a-InGaZnO4, Zn atom (bonded to 4 O; 2.61 Å from the defect) at interstitial H (charge -1; as H on metal; nearest metals Zn at 1.7 Å, Zn at 1.7 Å, Zn at 2.6 Å, Zn at 2.8 Å and Zn at 3.3 Å) by r2SCAN meta-GGA (remark: not checked against measurements; a learned potential made the glass; usually not the lowest form at this charge; includes a lasting rearrangement of the glass; without the cell's charged background, about 0.2 eV higher per unit of positive charge; with the core hole its sign may differ) => initial-state contribution to the Zn 1s binding energy shift from the average over Zn atoms in the defect-free film -0.18 eV, change in the atom's initial-state Zn 1s binding energy on introducing the defect -0.11 eV
amorphous oxide of In and Zn in the atomic ratio 1:1, Zn atom (bonded to 4 O; 3.31 Å from the defect) at an O vacancy (charge 0; the missing O was bonded to 1 In and 3 Zn; nearest metals In at 1.7 Å, Zn at 1.7 Å, Zn at 1.7 Å, Zn at 2.6 Å and Zn at 3.3 Å) by r2SCAN meta-GGA (remark: not checked against measurements; a learned potential made the glass; with the core hole its sign may differ) => initial-state contribution to the Zn 1s binding energy shift from the average over Zn atoms in the defect-free film 0.04 eV, change in the atom's initial-state Zn 1s binding energy on introducing the defect -0.20 eV